Calculated properties

formula; system; functional; remark; total electron impact ionisation cross-section at 10 eV [Å²]; total electron impact ionisation cross-section at 12 eV [Å²]; total electron impact ionisation cross-section at 15 eV [Å²]; total electron impact ionisation cross-section at 20 eV [Å²]; total electron impact ionisation cross-section at 30 eV [Å²]; total electron impact ionisation cross-section at 50 eV [Å²]
gaseous ScHEt2; name: diethylhydridoscandium; binary-encounter-Bethe (BEB) theory on Hartree-Fock orbitals with an ωB97M-V threshold; "not checked against measurements; Hartree-Fock's electronic state may differ from DFT's"; 0.389; 1.36; 3.05; 6.51; 11.3; 15.0